W (Im-3m) / r2SCAN meta-GGA / stiffness matrix element C44: 152.2 GPa / ν (Hill average): 0.285 / longitudinal acoustic velocity (polycrystalline average): 5.287 km/s / transverse elastic wave velocity in the polycrystal: 2.898 km/s / Θ$_D$ (elastic): 381.9 K [observed: C44 = 151 GPa (bcc, single crystal, 298 K), Poisson's ratio = 0.28 (bulk), longitudinal speed of sound = 5.17 km/s, transverse speed of sound = 2887 m/s (293 K, annealed), Debye temperature = 310 K (approximate value)]
TiNbRu4Al2 (P4/mmm), -1% biaxial strain in the (001) plane / PET-OMAD-S (machine-learned potential) / cell volume per atom: 13.8 Å³ per atom